Computed values

[r2SCAN+rVV10] AgMgSn2Te4 (P2/m): CIE L* = 73, CIELAB a* = 6, CIE 1976 b* coordinate = -7, C*_ab = 9
[DFT (r2SCAN)] PdAl4Si (R-3m): CIE L* = 78, CIELAB a* = 3, CIE 1976 b* coordinate = -7, C*_ab = 8